Simulation summary

## La3Au4Si4 (space group Immm)
r2SCAN+rVV10 results
formation energy: -0.84 eV per atom

## ordered Hf0.5Zr0.5S3 (space group Pm)
r2SCAN+D4 results
calculated difference between the minimum direct gap and the fundamental band gap of the freestanding monolayer: 0.00 eV
IP of the freestanding monolayer: 6.27 eV
vacuum level offset ΔE_vac between the two sides of an isolated layer: 0.09 eV
calculated band gap shift of the free-standing single layer relative to the bulk: 0.03 eV
total magnetic moment per area of an isolated single layer: 0 μB per nm²

## Zr5C3N2 (space group R-3m)
r²SCAN results
lowest principal resistivity ρ_min at 300 K (phonon scattering only): 11.78 μΩ·cm

## Hf6ON (space group R-3)
Boltzmann equation in r2SCAN results
relative coherence contribution to the lattice thermal conductivity at 300 K (BTE, r2SCAN): 0.00 %
mean relative phonon linewidth at 300 K (BTE, r2SCAN): 0.30 %

## TlSe-type TlInTe2, temperature: 300
GGA-PBEsol results
c-axis lattice thermal conductivity at 300 K (BTE, PBEsol): 0.84 W/m·K
experiment: thermal conductivity 0.46 W/(m K) (303 K, lattice part)

## Sr6GaN5 (space group P6_3/mcm)
an optimally tuned hybrid (PBE-based, with a spin-orbit correction) results
calculated optimally tuned hybrid-functional separation between the lowest direct gap and the fundamental gap: 0.00 eV

## La2Sn2O7 (space group Fd-3m), gap: HSE06, wavelength: 589, thickness: 500
r2SCAN with independent particles and HSE06's gap, where absorption reaches 1 per μm results
remark: 0.49 eV above the gap
photon energy at α = 1 × 10⁴ cm⁻¹: 4.89 eV

## ZrGe2O6 (space group P-31m), temperature: 300, grain: 1
r²SCAN results
c-axis lattice thermal conductivity at 300 K from the Boltzmann transport equation with r2SCAN: 15.90 W/m·K

## Nb2C (space group Pnma)
phonons alone in r2SCAN, at 300 K results
electron mean free path λ (300 K): 12.8 nm
phonon contribution to the electrical resistivity at 300 K: 36.46 μΩ·cm
experiment: Nb2C (hcp, P63/mmc): resistivity 65 μΩ cm (298 K)

## LuInO3 (space group P6_3cm)
PBE0 results
calculated direct band gap: 4.32 eV
crystal density: 8.27 g cm⁻³
formation energy ΔEcp relative to the most competing phases: 24 meV atom⁻¹
experiment: density 8.3 g/cm³

## KMgBi (space group P4/nmm)
r2SCAN+rVV10 with the gap of HSE06, with independent particles results
largest principal static electronic refractive index n(0): 3.01
WDD single-effective-oscillator energy Eo: 3.0 eV

## orthorhombic YVO3
r²SCAN results
crystal density: 5.56 g cm⁻³
formation energy ΔEcp relative to the most competing phases: -41 meV atom⁻¹
cohesive energy (E_coh): 6.77 eV per atom